Al4P3As (Amm2) / PET-OMat-S (machine-learned potential) / shear modulus (Hill average) 44.67 GPa / Young's modulus (Hill average) 112.7 GPa